Simulation summary

Zr$_2$S (space group Pnnm) by r2SCAN → formation energy per atom -1.25 eV per atom
B2 EuCd by r2SCAN → formation energy per atom -0.40 eV per atom